First-principles data

At the r2SCAN level, neutral iridium on the boron site in Ir$_{3}$B$_{2}$ (iridium boride) (Fdd2) (calculated in a cell of 30 atoms) shows a mean density of states in a window of roughly ±0.4 eV centred on E$_{F}$ of 0.521 states/eV per atom.

At the r2SCAN level, Hg substituting for Au (site 3 of 4) in Pd3Au8 (C2/m) (1 in 24) shows an energy of substitution of -0.08 eV.